Computed values

With RPBE//rev-vdW-DF2, we obtain for the reaction Mo(PhEt)2* → Mo(cyclo[C(CHCH3)CHCHCHCHCH])(PhEt)* + H* on Mo(110) precovered with 4.6 CN per nm² (1.75 nm² cell, PhEt: ethylbenzene) (remark: this method puts whole depositions too far uphill) a ΔE of reaction with adsorbates at infinite separation of 0.54 eV.
With r2SCAN+rVV10//rev-vdW-DF2, we obtain for Ru(C₂H₅)* dissociation to Ru(C₂H₄)* + H* at the (101̄1) surface of ruthenium (remark: this method puts whole depositions too far uphill) a ΔE of reaction with adsorbates at infinite separation of -0.42 eV.
With RPBE//rev-vdW-DF2, we obtain for Zn(C₂H₅)(acac)* → Zn(C₂H₅)* + acac* on Ni(111) (acac: acetylacetonate) (remark: this method puts whole depositions too far uphill) a ΔE of reaction with adsorbates at infinite separation of -0.35 eV.
With optB88-vdW//r2SCAN+rVV10, we obtain for the reaction O-H* + MoO2Cl2 → O-MoO2Cl* + HCl at a full inhibitor layer of ethanethiol (bound by EtSH + OH* → C2H5S* + H2O; 4.5 per nm²) on amorphous Al2O3 with 7.2 OH per nm² (1.11 nm² cell) (remark: not checked against measurements; one patch of a glass that a learned potential made; the slab has a lower form) a reaction energy to the adsorbed products, relative to the separated reactants of -0.26 eV.
Calculations on the etch step HBr(g) → Br (on 1 Zr) + H (on 1 N) (HBr splitting its H-Br bond, starting over Zr and N) on clean ZrN(100) surface (A = 1.36 nm² per surface cell) with r2SCAN+rVV10 (remark: not checked against measurements) yield a reaction energy from the separated reactants to the product of -2.10 eV.
With rev-vdW-DF2, we obtain for COH(a) → OH(a) + C(a), NiAl(110), Al/Ni termination (remark: not checked against measurements) a ΔE of reaction with adsorbates at infinite separation of -0.91 eV.
With optB88-vdW//rev-vdW-DF2, we obtain for the dissociation of adsorbed cyclo[CH₂CH₂CHCHCH] into adsorbed CpH and H on the Al/Rh-terminated RhAl(110) surface (remark: not checked against measurements) a ΔE of reaction with adsorbates at infinite separation of -0.28 eV.
With ωB97M-V//r2SCAN+rVV10, we obtain for the reaction [C5H15N2Si]* + Ru(tmm)(CO)3 → [C5H15N2Si]Ru(tmm)(CO)2* + CO (Ru(tmm)(CO)3 = tricarbonyl(trimethylenemethane)ruthenium) at a full inhibitor layer of tris(dimethylamino)(methyl)silane (bound by SiMe(NMe2)3 + H* → SiC5H15N2* + C2H7N; 1.4 per nm²) on a-SiO₂ with an OH site density of 4.1 sites/nm² (slab cell with a surface area of 1.45 nm²) (remark: not checked against measurements; one patch of a glass that a learned potential made; the slab has a lower form) a reaction energy to the adsorbed products, relative to the separated reactants of 0.25 eV and a ΔE_rxn (separated reactants → separated products) of 0.48 eV.